When HoAu₃ [Pmmn, orthorhombic] is calculated with PBEsol, harmonic, the mean force constant of Au by PBEsol is 84 N/m.